{"compound": "Zn_Hf near the a-HfO2/a-InGa3Zn2O8 interface", "system": "a-HfO2 side, 1.3 Å from interface 2, site with 6 O nearest neighbors", "method": "HISS", "remark": "one site in one model; a metastable level in HSE06; not converged with the cell's size; the same calculation in HSE06 missed its lab check", "-1/-2 trap level above the valence band edge of amorphous InGa3Zn2O8 [eV]": 1.84}